At the r2SCAN level, the (110) surface plane of Ir₄Zn₃Ga [Im3̄m] shows a surface formation energy of 2.02 J m⁻².
At the r2SCAN level, the (101̄7) surface plane of CuTiSe₂ [R3m] shows a surface formation energy of 0.49 J m⁻².
According to r2SCAN, the (201) surface plane of Mo₂ZnSi₂ [P4/mbm] has a surface formation energy of 1.90 J m⁻².
According to r2SCAN, the (101̄1) surface plane of Y₂Ni [P3m1] (remark: perhaps lowered by a distortion) has a surface formation energy of 1.03 J m⁻².
At the r2SCAN level, the (100) surface plane of Ti₂TcAl [Cmcm] shows a surface formation energy of 2.47 J m⁻².
According to r2SCAN+rVV10, the (101̄3) surface plane of BaCuSi [P6₃/mmc] has a surface formation energy of 0.79 J m⁻².
At the r2SCAN level, the (0001) surface plane of Tl₂Sc₆Sb₃Te₆ [P6₃/mcm] shows a surface formation energy of 0.13 J m⁻².
According to r2SCAN, the (001) surface plane of Mg₅Zn₁₄AlO(OH)₂₀F₁₉ [P1] has a surface formation energy of 0.70 J m⁻².
According to r2SCAN+rVV10, the (2̄12) surface plane of ZnIn₁₀Al₈SiP₂₀ [P1] has a surface formation energy of 1.00 J m⁻².
At the r2SCAN level, the (010) surface plane of SrNd₂Ga₂O₇ [Cc] shows a surface formation energy of 1.32 J m⁻².
At the r2SCAN level, the (100) surface plane of FeCoNi₂ [P4/mmm] shows a surface formation energy of 2.59 J m⁻².
At the r2SCAN+rVV10 level, the (102̄) surface plane of BaSb₂Te₄ [C2/m] shows a surface formation energy of 0.31 J m⁻².
At the r2SCAN+rVV10 level, the (401̄) surface plane of V₈GaC₄ [C2/m] shows a surface formation energy of 2.94 J m⁻².
At the r2SCAN+rVV10 level, the (101) surface plane of HgScInSnS₆ [I4₁md] shows a surface formation energy of 0.60 J m⁻².
At the r2SCAN level, the (101̄1) surface plane of NdYB₂N₄ [R32] shows a surface formation energy of 1.51 J m⁻².
According to r2SCAN, the (001) surface plane of ordered Mg₀.₅Cd₀.₅Se [P4̄m2] has a surface formation energy of 0.53 J m⁻².